DFT results

compound & space group & system & method & result & measured \\
\hline
B₃N₄Sc & Pmm2, #25 & - & PBE+D3(BJ) & volumetric mass density 2.607 g/cm3; average nearest-neighbour interatomic distance 1.500 Å; length of lattice vector a 2.633 Å; b lattice parameter 6.029 Å; c 5.354 Å; average Sc-site bond length (3 nearest neighbors) 1.903 Å & - \\
t-zirconia & - & - & DFT-PBEsol & volumetric mass density 6.145 g/cm3; average nearest-neighbour interatomic distance 2.077 Å; length of lattice vector a 3.587 Å; c 5.176 Å; d_min(Zr–any atom) 2.077 Å & density = 6.05 g/cm³ (tetragonal, ceramic, Y2O3-stabilised (Y-TZP)), a = 5.11 Å (tetragonal, face-centred fluorite-type cell) \\
cuprite cuprous oxide & - & (001) in-plane biaxial strain of +1.5% & DFT-PBEsol & volumetric mass density 6.252 g/cm3; average nearest-neighbour interatomic distance 1.835 Å; shortest O–neighbor distance in the first coordination shell 1.835 Å; maximum first-shell O–neighbour separation r_max 1.835 Å; lattice strain perpendicular to the (001) planes -2.673 % & unstrained Cu2O (Cu2O type, Pn-3m): density = 6.1 g/cm³ (293 K, X-ray density) \\
GePdPtSi & Pmn2₁, #31 & - & DFT-PBE & volumetric mass density 10.44 g/cm3; average nearest-neighbour interatomic distance 2.472 Å; length of lattice vector a 3.608 Å; b lattice parameter 5.784 Å; c 6.134 Å; average Pt-site bond length (9 nearest neighbors) 2.689 Å & - \\